Computed values

- LiCa2Ga (Pmma): r2SCAN magnetic moment 0.00 Bohr magnetons per atom